First-principles data

Ti2VZr [P4/mmm] | PBEsol | heat of formation: 0.07 eV/atom
Al5CuIrTa [P3m1] | TM | average volume per atom: 15.3 Å³/atom
C3PTa4 [R-3m] | optPBE-vdW | calculated band gap Eg: 0.00 eV
FeInSc3 [Pm-3m] | r²SCAN | mean density of states in a window of roughly ±0.2 eV centred on EF: 0.807 states/eV per atom | polycrystalline shear modulus in the Voigt-Reuss-Hill approximation: 26.10 GPa | Young's modulus (Voigt–Reuss–Hill average): 69.58 GPa | elastic modulus C11: 99.54 GPa | elastic modulus C12: 54.59 GPa | elastic modulus C44: 28.83 GPa
Kr [Im-3m], at 4 GPa | PET-MAD-S 1.6+D3(BJ) (machine-learned potential) | average volume per atom: 32.1 Å³/atom
CLa2NNi4Sb2 [C2/m], +1.5% [010] uniaxial strain | r²SCAN | longest N bond length in the first coordination shell: 1.889 Å | mean strain normal to the load axis: -0.484 %
C22H14N2O2S [C2/c], -0.8% biaxial strain parallel to (100) | r2SCAN+D3(BJ) (remark: doubtful) | average electron effective mass: 3.63 m0
BiIn2Sb [P21/m] | PBEsol | length of lattice vector a: 4.810 Å | b lattice parameter: 4.874 Å | c-axis length: 9.675 Å | density: 8.206 g/cm^3 | ⟨dNN⟩: 3.046 Å | angle between the a and c axes of the conventional cell: 90.00 deg
LaRuSi2 [Cmcm] | SevenNet-l3i5 (machine-learned potential) | minimum optical phonon frequency ω_min at the Γ point (imaginary modes negative): 72.75 cm⁻¹
Sc2ZnZr [P4/mmm] | r²SCAN | average volume per atom: 21.3 Å³/atom
Al3P3S3Sc2 [Pmm2] | N12 | average volume per atom: 22.9 Å³/atom
AuPt2Sr6 [P-31m], +2.4% biaxial strain parallel to (0001) | r²SCAN | average volume per atom: 40.0 Å³/atom